{"compound": "indium gallium telluride (InGaTe5)", "space_group": "I-4, no. 82", "system": "(100) surface plane, film 11.9 angstroms in thickness", "method": "HSE06@PBE", "ionization potential [eV]": 5.8}
{"compound": "6H-CdI2", "space_group": "P3m1, no. 156", "system": "2D slab, 3-layer", "method": "PBE+D3(BJ)", "electron affinity (EA) [eV]": 4.0}
{"compound": "beta-NaFeO2-type MgSiN2", "system": "v_Mg (q = 0) center, 32-atom simulation cell", "method": "GGA-PBEsol", "net spin magnetic moment per cell [μ_B]": 2, "largest local spin magnetic moment μ_spin [μ_B]": 0.466}
{"compound": "strontium calcium fluoride (Sr2CaF6)", "space_group": "P-3m1, no. 164", "method": "PBE+D4", "calculated band gap Eg [eV]": 7.2}
{"compound": "nickel silicide (NiSi)", "system": "(001) surface slab, thickness ~8 Å, Al replacing the outermost Si atoms", "method": "GGA-PBE", "average nearest-neighbour interatomic distance [angstrom]": 2.283, "geometric thickness (center to center of the outermost atoms) [angstrom]": 7.261, "distance from a substituent to the closest unsubstituted atom of the slab [angstrom]": 2.339}
{"compound": "mercury aluminum indium telluride (Hg2Al3InTe8)", "space_group": "C2, no. 5", "method": "GGA-PBEsol", "E_form [eV per atom]": -0.3}
{"compound": "SiO2", "space_group": "P6322, no. 182", "method": "PW91", "calculated widest gap in the density of states around EF [eV]": 5.509, "calculated HOMO-LUMO energy gap ΔEHL [eV]": 5.509, "measured": "SiO2 (phase not stated): band gap 9.0 eV (300 K)"}
{"compound": "MoSeTe", "space_group": "Pnma", "system": "sheet, 2 layers", "method": "r2SCAN+D3(BJ)", "ionization potential [eV]": 5.1}
{"compound": "chromium tantalum selenide (CrTaSe4)", "space_group": "Pmn21, no. 31", "method": "GGA-PBE", "average DOS within approximately ±0.4 eV of the Fermi level [states/eV per atom]": 0.310, "spin polarisation near the Fermi level [%]": 14.32, "largest local spin magnetic moment μ_spin [μ_B]": 3.076}
{"compound": "zirconium hafnium oxide (ZrHfO4)", "space_group": "I-4m2, no. 119", "system": "(100) surface plane, film 6.0 angstroms in thickness", "method": "HSE06@PBE", "calculated direct band gap [eV]": 5.810}
{"compound": "indium gallium aluminum nitride (In3Ga3Al2N8)", "space_group": "Pm, no. 6", "method": "GGA-PBE", "atomic volume [Å³ per atom]": 13}
{"compound": "MoSSe", "system": "P_S center in a sheet, 8.33% P doping", "method": "HSE06@PBE", "calculated widest gap in the density of states around EF [eV]": 1.420, "calculated HOMO-LUMO energy gap ΔEHL [eV]": 0.406, "net spin magnetic moment per cell [μ_B]": 1, "largest local spin magnetic moment μ_spin [μ_B]": 0.145}
{"compound": "scandium indium nitride (Sc5InN6)", "space_group": "P2/m, no. 10", "method": "r²SCAN", "unit cell dimension a [angstrom]": 5.543, "b-axis lattice constant [angstrom]": 3.205, "lattice parameter c [angstrom]": 7.829}
{"compound": "Si4GeC3", "space_group": "P-43m", "system": "N substituting for Ge, 1 in 4", "method": "GGA-PBEsol", "average DOS within approximately ±0.4 eV of the Fermi level [states/eV per atom]": 0.054}
{"compound": "HfSe2", "space_group": "P21/c", "system": "(001) surface, 9.9 Å film", "method": "r²SCAN", "electron affinity (EA) [eV]": 4.2}
{"compound": "Nb3Al5", "space_group": "Pmmm", "system": "neutral Al vacancy (site 2 of 4), 32-atom cell, Nb-rich", "method": "GGA-PBE", "remark": "doubtful: it includes the strain energy of another functional's geometry", "formation enthalpy [eV]": 0.8}